Simulation summary

Calculations on MnMg2N2 (P-3m1, trigonal) with r2SCAN+rVV10 yield a computed energy band gap of 0.8 eV.

With HSE06 with spin-orbit coupling, we obtain for Bi2Sn3Se6 (R-3m) a computed energy band gap of 0.1 eV.

With r2SCAN+rVV10, we obtain for ordered CdTe0.5S0.5 (R3m, rhombohedral) a computed energy band gap of 0.4 eV.

Calculations on HfZnN2 (P3m1, trigonal) with DD-r2SCANH with spin-orbit coupling yield a computed energy band gap of 3.5 eV.